tetragonal bismuthyl iodide by DD-r²SCANH with spin-orbit coupling => theoretical band gap 2.2 eV [experiment: band gap = 1.7 eV (matlockite, indirect, approximate value)]
CsBaPt4 in F-43m by DFT (PBE) => theoretical band gap 0.0 eV
orthorhombic Br4In3Rb in Pmmn by r²SCAN+rVV10 => total magnetic moment per atom 0.0 μB/atom
tetragonal AsLaZr in I4/mmm by r²SCAN+rVV10 (remark: the magnetic order is undecided) => largest local moment 0.22 μ_B, magnetisation μ0M 0.00 T, modulus of the electron spin polarization P(EF) 0.0 %, lowest energy among non-FM spin configurations, referenced to FM -4 meV per magnetic atom
rock-salt yttrium mononitride by r²SCAN+rVV10 => mass density 5.87 g/cm3, E_hull (compound itself excluded from the hull) -345 meV atom⁻¹, cohesion energy 6.61 eV/atom [experiment: density = 5.9 g/cm³ (cubic, theoretical density), cohesive energy = 1197 kJ/mol (heats of formation)]
CsBaInTe3 in Cmcm, (110) surface by r²SCAN+rVV10 => E_surf 0.3 J m⁻²
rhombohedral Ca3Pd7Y3 in R3 by r2SCAN meta-GGA => volume per atom 22 Å^3/atom
ThCr2Si2-type As2BaPd2, (101) surface plane by r2SCAN meta-GGA => E_surf 0.6 J m⁻²